{"formula": "BiBeB3O7", "sg": "Pc", "xc": "HSE06", "atomic volume [Å³ per atom]": 8.5}